compound	space group	case	functional	remark	result
amorphous Ga$_{2}$O$_{3}$	-	O atom (bonded to 3 Ga; 3.03 Å from the defect) at an O vacancy holding one H (charge +1; as H on metal; the missing O was bonded to 3 Ga; nearest metals Ga at 1.9 Å, Ga at 2.0 Å, Ga at 2.4 Å, Ga at 2.8 Å and Ga at 3.6 Å)	LAK on r2SCAN geometries	such values missed their lab check; a learned potential made the glass	electric quadrupole coupling constant C_Q of the O-17 nucleus 6.97 MHz
hexagonal gallium nitride	-	Fe–Li defect pair (Fe$_{Ga}$–Li$_{i}$), charge 0, spin 2, about Cs symmetry, nucleus: N with 1 Li at 1.89 Å, 3 Ga at 1.93 to 1.97 Å and 1 Fe at 2.15 Å, 2.15 Å from the atom with the most spin, mean of 2 alike	DFT-HSE06	-	isotropic ¹⁴N hfcc 3.58 MHz; ¹⁴N dipolar HFCC A$_{dip}$ (A∥ = A$_{iso}$ + 2A_dip) 0.66 MHz; C$_{Q}$(¹⁴N) -1.15 MHz; quadrupole asymmetry parameter 0.69; local spin population from Voronoi analysis 0.048 electrons; local s-channel spin population (PAW-sphere projection) 0.005 electrons
gas-phase dissociative ionization e⁻ + RhCp(NCMe) → RhCp⁺ + MeCN + 2 e⁻	-	NCMe: acetonitrile	r2SCAN-D4//ωB97X-D3(BJ)	not checked against measurements	E$_{th}$ (thermochemical, 0 K) 8.40 eV
freestanding (211)-oriented antipolar Pbca HfO$_{2}$ thin film with a thickness of 5 cation layers	-	hkl for a 10.0 × 5.2 × 5.0 Å cell, ε$_{biax}$ = +3%, bare	r2SCAN+rVV10	not checked against measurements; it may have no barrier to the lower form; only metastable	surface excess stress parallel to the cell edge of length 7.47 Å (positive values indicate tension) 0.50 N/m; tension-positive surface stress at right angles to the cell's 7.47 Å side -0.56 N/m; surface shear stress magnitude along the 7.47 Å cell vector 1.47 N/m
the aqueous oxidation of the Si-Si bond of Si(OH)3-SiH2BH3⁻ (a cluster model of boron-doped silicon) by HO2⁻	-	3 further explicit waters, etchant at 1 mol/L, multistep oxidation	PBE0-D3(BJ)/SMD//B3LYP-D4	this method missed its lab check; continuum solvation is poor at so high a charge	ΔG‡(25 °C, largest rise from reactants or any earlier minimum) 61.3 kJ mol⁻¹; per-bond log10 TST rate (rate in s⁻¹) for 1 M etchant at T = 25 °C 2.1
4H-silicon carbide	-	Mg–vacancy defect pair (MgSi–VSi), Si_k–Si_k site pair, M(q = 0) = 0 μ_B, M(q = -1) = 1 μ_B, with the q = 0 state metastable	HISS	the same atoms are lower as another defect; may be a broken-symmetry spin state; such values missed their lab check	emission FWHM at 0 K for electron capture in charge state 0 0.45 eV
reaction Ni(tmeda)(C2H5)Cl* → Ni(tmeda)Cl* + C2H5* on Ni(111)	-	tmeda: tetramethylethylenediamine	rev-vdW-DF2	this method puts whole depositions too far uphill	ΔE of reaction with adsorbates at infinite separation -0.74 eV
a-In-Ga-O (cation ratio In:Ga = 1:5)	-	Ga atom (bonded to 4 O; to 5 O without the defect; 3.94 Å from the defect) at an O vacancy (charge 0; the missing O was bonded to 1 In and 2 Ga; nearest metals In at 1.4 Å, Ga at 1.5 Å, Ga at 2.5 Å, In at 3.4 Å and Ga at 3.6 Å)	DFT-r2SCAN	not checked against measurements; a learned potential made the glass; with the core hole its sign may differ	Ga 1s binding energy shift in the initial-state approximation, relative to the Ga mean in the pristine film 0.15 eV; Ga 1s binding energy shift in the initial-state approximation, relative to the same atom without the defect 0.14 eV
a-In-Zn-O (cation ratio In:Zn = 5:1)	-	In atom (bonded to 5 O; 3.97 Å from the defect) at an O vacancy holding two H (charge 0; as two H on metals; the missing O was bonded to 3 In; nearest metals In at 1.8 Å, In at 2.3 Å, In at 2.4 Å, In at 3.1 Å and In at 3.3 Å)	LAK on r2SCAN geometries	such values missed their lab check, which had only other elements; a learned potential made the glass	nuclear quadrupole interaction constant C_Q(¹¹⁵In) -160 MHz
InAl$_{3}$P$_{4}$	P-43m	Zr dopant on an In site (ZrIn), ordered phase of the alloy	DFT-r2SCAN	-	number of unpaired electrons in the +1 charge state 0.0; number of unpaired electrons in the 0 charge state 1
bare β-Si3N4(0001)	-	N atom (in C6H18N3Ti; bonded to 2 C and Ti) of reacted Ti(NMe2)4 (split into C6H18N3Ti (on N and Si) and C2H6N (on Si)), coverage 0.67 per nm²	r2SCAN+rVV10	the surface is metastable, as it has a lower form; other products may be lower	bond distance R(N–C) 1.45 Å; bond distance R(N–Ti) 1.96 Å; Δz above the uppermost heavy atom of the adsorbate-free surface 2.8 Å
a-In-Ga-O (cation ratio In:Ga = 3:1)	-	O atom (bonded to 4 In; 3.96 Å from the defect) at interstitial H (charge +1; as a hydroxyl; nearest metals Ga at 2.5 Å, In at 2.6 Å, In at 2.9 Å, In at 3.0 Å and In at 3.1 Å)	DFT-r2SCAN	not checked against measurements; a learned potential made the glass; without the cell's charged background, about 0.2 eV higher per unit of positive charge; with the core hole its sign may differ	O 1s binding energy shift in the initial-state approximation, relative to the O mean in the pristine film -0.03 eV; O 1s binding energy shift in the initial-state approximation, relative to the same atom without the defect 0.05 eV